| compound | symmetry | functional | remark | enthalpy of mixing ΔH_mix from the P6̄m2 end members Mo₂P₃ and Mo₂As₃ [meV/atom] |
|---|---|---|---|---|
| ordered Mo₂As₂.₅P₀.₅ | Cm | hybrid DFT (HSE06) | doubtful: it includes the strain energy of another functional's geometry | 20.99 |